DFT results

Al<sub>4</sub>CuCo (No. 156)
functional: MS-PBEl
density of states within about 0.4 eV of the Fermi energy: 0.408 states/eV per atom
spin polarization near the Fermi level: -17.80 %
highest spin magnetic moment among all atomic sites: 0.907 μ_B

LiSrBi (P4/nmm)
functional: GGA-PBEsol
volume: 28.5 Å3/atom

CoScGe (No. 189)
functional: LDA
density of states within about 0.2 eV of the Fermi energy: 0.573 states/eV per atom

Ti3Ni (Cmcm), (001) surface, 8.2 Å film
functional: LDA
density of states within about 0.2 eV of the Fermi energy: 1.499 states/eV per atom

TiNb2SiGe5 (C2)
functional: PET-OMat-S (machine-learned potential)
arithmetic mean of the Voigt and Reuss shear moduli: 90.70 GPa
E<sub>VRH</sub>: 222.3 GPa
ω<sub>max</sub>(Γ) of the simulation cell: 331.5 1/cm
mixing energy relative to TiNb<sub>2</sub>Ge<sub>6</sub> and TiNb<sub>2</sub>Si<sub>6</sub> in the C222 structure: 14.38 meV/atom
VRH Poisson's ratio: 0.226
speed of sound (longitudinal, polycrystalline): 5.976 km s⁻¹

Ni<sub>2</sub>PtSi<sub>3</sub> (No. 160), neutral Si-site vacancy (V<sub>Si</sub>) (site 1 of 3), cell size N<sub>atoms</sub> = 24
functional: N12
density of states within about 0.4 eV of the Fermi energy: 0.416 states/eV per atom

strontium hexafluorogermanate (No. 166), (11-20) face, t<sub>film</sub> = 3.6 Å
functional: optB88-vdW
surface formation energy: 0.50 J/m^2

Y4TaN5 (I4)
functional: GGA-PBEsol
remark: without LO-TO splitting
highest Γ-point phonon frequency: 520 1/cm

SnPt<sub>3</sub>SeS<sub>7</sub> (No. 8)
functional: HISS
theoretical largest E<sub>g</sub> near the Fermi energy: 1.690 eV
theoretical energy of the lowest unoccupied state relative to the highest occupied state: 1.690 eV

ordered In<sub>0.8</sub>Ga<sub>0.2</sub>P (No. 119), (100) face, t<sub>film</sub> = 8.2 Å
functional: SevenNet-0 (machine-learned potential)
surface formation energy: 0.53 J/m^2

SnRh<sub>6</sub>Hf (No. 123), Bi on the Sn site (Bi<sub>Sn</sub>), site fraction 1/4
functional: PET-OMat-S (machine-learned potential)
substitution energy: 1.14 eV

tetragonal Ca2HFBr2 (P-4m2, tetragonal)
functional: HSE06+D3(BJ)
elastic modulus C<sub>44</sub>: 29.22 GPa
VRH Poisson's ratio: 0.222
speed of sound (longitudinal, polycrystalline): 4.093 km s⁻¹
transverse wave speed c<sub>T</sub> in a polycrystalline solid: 2.447 km s⁻¹
θ<sub>D</sub>^el: 303.3 K

magnesium orthogermanate (No. 227)
functional: HSE
B<sub>0</sub>: 180 GPa
experiment: bulk modulus = 179 GPa (spinel, single crystal, 298 K, adiabatic)

RhZrMg<sub>2</sub> (No. 99)
functional: GGA-PBEsol
heat of formation: -0.34 eV atom⁻¹

GeSi<sub>4</sub>C<sub>2</sub> (No. 8)
functional: r²SCAN
unit-cell parameter a: 5.870 Å
b: 3.389 Å
unit-cell edge length c: 20.38 Å

VTiSi<sub>4</sub> (No. 12), (001) face, t<sub>film</sub> = 14.2 Å
functional: HSE
remark: doubtful: it includes the strain energy of another functional's geometry
surface formation energy: 1.44 J/m^2